Computed values

ScZrF$_{6}$ (space group #225) / r2SCAN / optical absorption per unit volume of a small spherical particle in water between 400 and 700 nm: 0.41 μm²/μm³ / optical absorption per unit volume of a small spherical particle in water between 700 and 1350 nm: 12 μm²/μm³